Computed values

crystal, symmetry, method, result
Sr2SCl2, "R-3m, #166", rVV10, heat of formation -2.54 eV atom⁻¹
InAlSe3, C2/m, r²SCAN0, calculated band gap E_g 2.58 eV